DFT results

r2SCAN+rVV10 predicts that YGe₃ (No. 63) has a magnetization M of 0.00 μB/atom. DFT (r2SCAN) predicts that Nb₄SiC₂ (No. 194) has a magnetization M of 0.00 μB/atom. DFT (r2SCAN) gives La₃Co₄B₄N₃ (No. 139) a magnetization M of 0.00 μB/atom. r2SCAN+rVV10 gives ZnSb₂F₈ (No. 12) a magnetization M of 0.00 μB/atom. DFT (r2SCAN) predicts that IrSb₂ (No. 205) has a magnetization M of 0.00 μB/atom. DFT (r2SCAN) gives Pd₂AuBi (No. 225) a magnetization M of 0.00 μB/atom. r2SCAN+rVV10 predicts that ordered Mg₀.₅Zn₀.₅S (No. 33) has a magnetization M of 0.00 μB/atom. DFT (r2SCAN) gives Sr₅Ru₁₉P₁₂ (No. 189) (remark: the magnetic order is undecided) a magnetization M of 0.02 μB/atom. HSE06+D3 gives MgAl₂Se₂S₂ (No. 166) a magnetization M of 0.00 μB/atom. rev-vdW-DF2 predicts that SiSe (No. 36) has a magnetization M of 0.00 μB/atom. DFT (r2SCAN) gives In₁₇CrMo₃O₃₆ (No. 1) (remark: the magnetic order is undecided) a magnetization M of 0.05 μB/atom. r2SCAN+rVV10 gives NaSn₂Se₃ (No. 12) a magnetization M of 0.00 μB/atom. DFT (r2SCAN) predicts that CeTa₂Ru₃ (No. 123) has a magnetization M of 0.00 μB/atom. r2SCAN+rVV10 predicts that Li₂PdSn (No. 216) has a magnetization M of 0.00 μB/atom. DFT (r2SCAN) gives CaPd5Ge2 (I4/mmm) a magnetization M of 0.00 μB/atom. DFT (r2SCAN) predicts that Zr₃Sb (No. 82) has a magnetization M of 0.00 μB/atom.